Computed values

InAlPSb(11-20) slab in R3m, 4.3 Å thin film; HSE06@PBE; computed smallest valence-to-conduction band gap at the same k-point: 2.441 eV